{"compound": "(100) CuNi2Ti surface", "space_group": "Pmmn", "system": "film thickness 4.2 Å", "method": "EAM (force field)", "surface energy [J/m2]": 1.7}
{"compound": "Bi8Te3", "space_group": "C2/m", "system": "Fe_{Bi} center (site 4 of 4), substituted fraction x = 1/24", "method": "r2SCAN+rVV10", "remark": "doubtful", "substitution energy [eV]": 2.5}
{"compound": "In2Sc3YN6", "space_group": "Pm", "system": "Sn_{In} center (site 2 of 2), substituted fraction x = 1/4", "method": "r2SCAN+SOC", "remark": "doubtful: it includes the strain energy of another functional's geometry", "substitution energy [eV]": 1.1}
{"compound": "Sc3Te4", "space_group": "C2/m", "method": "PET-MAD-S 1.6 (machine-learned potential)", "energy of formation [eV/atom]": -1.5}
{"compound": "(110) Ru4WV5 surface", "space_group": "P4/mmm", "system": "film thickness 6.3 Å", "method": "DFT-PBEsol", "surface energy [J/m2]": 2.9}
{"compound": "Al5Pd", "space_group": "I4/mcm", "system": "Zn_{Pd} center, substituted fraction x = 1/8", "method": "DFT-PBEsol", "density of states within about 0.4 eV of the Fermi level [states/eV per atom]": 0.274}
{"compound": "(11-20) Sc2SbTe surface", "space_group": "R-3m", "system": "film thickness 4.1 Å", "method": "TASK", "work function [eV]": 3.1}
{"compound": "AlCu4Ti3", "space_group": "Pmm2", "system": "Pd_{Cu} center (site 3 of 3), substituted fraction x = 1/16", "method": "DFT-HSE06", "density of states within about 0.4 eV of the Fermi level [states/eV per atom]": 0.435}
{"compound": "ScPtCu", "space_group": "I4mm", "method": "DFT-r2SCAN", "volume [Å³/atom]": 16}
{"compound": "SnGeSe4", "system": "Sb_{Sn} center in a sheet, substituted fraction x = 1/4", "method": "DFT-HSE06", "remark": "doubtful: it includes the strain energy of another functional's geometry", "substitution energy [eV]": 0.9}
{"compound": "(100) AlAu surface", "space_group": "Pnma", "system": "film thickness 6.2 Å", "method": "DFT (LDA)", "density of states within about 0.2 eV of the Fermi level [states/eV per atom]": 0.319}
{"compound": "GaMnMg2N4", "space_group": "Pmn2_1", "system": "Ga_{Mn}× center, 32-atom cell, chemical potentials of the pure elements", "method": "DFT-r2SCAN", "defect formation energy [eV]": 1.4}
{"compound": "KH3Cu2S2O10", "space_group": "C2/m", "system": "Li_{Cu} center, substituted fraction x = 1/4", "method": "DSH", "calculated gap between filled and empty levels [eV]": 4.212, "net spin moment of the cell [μB]": 4, "largest spin moment on one atom [μB]": 1.407}
{"compound": "In2Ag2SeTe3", "space_group": "C2", "system": "I_{Te} center (site 1 of 2), 8.33% I doping", "method": "DFT-HSE06", "calculated widest gap near the Fermi level [eV]": 0.821, "calculated gap between filled and empty levels [eV]": 0.000}
{"compound": "Ru2Co", "space_group": "P-3m1", "system": "Fe substituting for Ru, 1 in 18", "method": "PBEsol+DMFT", "largest lasting moment of a d shell in the paramagnet [μB]": 1.802, "largest instantaneous moment of a d shell [μB]": 2.416}
{"compound": "RbMnO6I", "space_group": "P312", "method": "PBEsol+U", "largest spin moment on one atom [μB]": 2.960}
{"compound": "Cd3Zn5Te8", "space_group": "Pmm2", "system": "Cl substituting for Te (site 5 of 6), 1 in 16", "method": "PET-OMat-S (machine-learned potential)", "substitution energy [eV]": -0.4}
{"compound": "CrLaO4", "space_group": "P2_1/c", "method": "HSE12", "remark": "doubtful", "calculated widest gap near the Fermi level [eV]": 3.005}
{"compound": "Pt4RhTa5", "space_group": "P4/mmm", "system": "V_{Pt}× center (site 2 of 2), supercell size: 40 atoms", "method": "DFT-r2SCAN", "mean outward shift of the defect site's first shell of neighbours [Å]": -0.015, "largest shift of a host atom [Å]": 0.058}
{"compound": "(11-20) Pt2LaSrAs2 surface", "space_group": "P-3m1", "system": "film thickness 8.6 Å", "method": "r2SCAN+SOC", "work function [eV]": 4.0}
{"compound": "Pd4LaCaGe2", "space_group": "P-6m2", "system": "Sn_{Ge} center, substituted fraction x = 1/8", "method": "DFT-r2SCAN", "lattice constant a [Å]": 4.399, "lattice constant c [Å]": 9.707, "mean distance from the doped site to its 6 nearest neighbours [Å]": 2.681, "change in volume per atom [%]": 1.077}
{"compound": "Fe2BiScO6", "space_group": "R3", "method": "DFT-r2SCAN", "density of states within about 0.4 eV of the Fermi level [states/eV per atom]": 0.034, "spin polarisation near the Fermi level [%]": -45.29, "largest spin moment on one atom [μB]": 3.880}
{"compound": "GaRbP", "space_group": "C2/m", "system": "V_{Ga}× center, supercell size: 36 atoms", "method": "HLE17", "calculated widest gap near the Fermi level [eV]": 0.620, "calculated gap between filled and empty levels [eV]": 0.000}
{"compound": "Be2HgZnS4", "space_group": "Cm", "system": "(010) surface, 3.7 Å film", "method": "MACE-MPA-0 (machine-learned potential)", "surface energy [J/m2]": 0.2}
{"compound": "TiMo2Si3Ge3", "space_group": "C2", "method": "DFT (LDA)", "remark": "doubtful: it includes the strain energy of another functional's geometry", "energy of mixing from TiMo2Ge6 and TiMo2Si6 in the C222 structure [meV/atom]": 24.80}
{"compound": "SnZnMg", "space_group": "Cmc2_1", "system": "In_{Zn} center, substituted fraction x = 1/8", "method": "DFT (LDA)", "remark": "doubtful: it includes the strain energy of another functional's geometry", "substitution energy [eV]": 0.3}
{"compound": "PtK4P2", "space_group": "R-3m", "system": "Ba_{K} center (6-fold site), substituted fraction x = 1/16", "method": "DFT-r2SCAN", "lattice constant a [Å]": 5.516, "lattice constant c [Å]": 26.88, "mean distance from the doped site to its 6 nearest neighbours [Å]": 3.300, "change in volume per atom [%]": 0.098}
{"compound": "(0001) In2Cu3 surface", "space_group": "P-3m1", "system": "film thickness 21.5 Å", "method": "DFT (LDA)", "remark": "doubtful: it includes the strain energy of another functional's geometry", "surface energy [J/m2]": 1.2}
{"compound": "NiCuCo2P2", "space_group": "P-4m2", "method": "PBEsol+DMFT", "largest lasting moment of a d shell in the paramagnet [μB]": 0.109, "largest instantaneous moment of a d shell [μB]": 1.381, "mass enhancement of the quasiparticles": 1.278}
{"compound": "ScIn6AlN8", "space_group": "C2/m", "method": "DFT-HSE06", "calculated widest gap near the Fermi level [eV]": 1.763, "calculated gap between filled and empty levels [eV]": 1.763}
{"compound": "Nb8AsP7", "space_group": "Amm2", "system": "Bi substituting for P (site 3 of 5), 1 in 14", "method": "optPBE-vdW", "substitution energy [eV]": 3.7}
{"compound": "Sc4PdNi3", "space_group": "R-3m", "method": "PET-OMat-S (machine-learned potential)", "lowest optical phonon at the zone centre (negative if imaginary) [cm⁻¹]": 68.55}